{"compound": "tetragonal BaMgO2", "space_group": "P4/nmm", "method": "rigid-ion Morse (force field)", "remark": "without LO-TO splitting", "highest Γ-point phonon frequency [cm⁻¹]": 614}
{"compound": "rhombohedral Na4CuP2", "space_group": "R-3m", "method": "MACE-MPA-0 (machine-learned potential)", "remark": "without LO-TO splitting", "highest Γ-point phonon frequency [cm⁻¹]": 381}